| crystal | space group | theory | ΔEf [eV per atom] |
|---|---|---|---|
| YNi₃Ge₂ | C2/m | r²SCAN | -0.62 |
| Mg₂Al₂Se₃S₂ | P3̄m1 | optB86b-vdW | -1.19 |
| o-Zr₃N₄ | - | r²SCAN+rVV10 | -1.88 |
| Fe7Co | Im-3m | r²SCAN | -0.06 |